Computed values

Q: What does HSE06 give for luzonite-type AlAs4Ga3?
A: The calculated direct band gap is 1.66 eV and the calculated E_gap with SO coupling is 1.55 eV.
Experimentally, Ga0.75Al0.25As (alloy, F-43m) has a band gap of 1.81 eV (film, 300 K, direct, reflectivity).